Computed values

Calculations on a Se self-interstitial (Se_{i}) in wurtzite zinc monoselenide (at the allowed chemical potentials that minimize its formation energy) with r²SCAN with HSE06 band edges yield an E_form (E_F at midgap) of 2.33 eV.
Calculations on a Li interstitial defect (Li_{i}) in alpha-PbO2-type tin(IV) oxide (No. 60) (at the allowed chemical potentials that minimize its formation energy) with r²SCAN with HSE06 band edges yield an E_form (E_F at midgap) of -1.27 eV.